Calculated properties

Q: What does PBEsol give for NbW3 [P4/mmm]?
A: The electronic density of states near the Fermi level (within about 0.4 eV) is 0.419 states/eV per atom.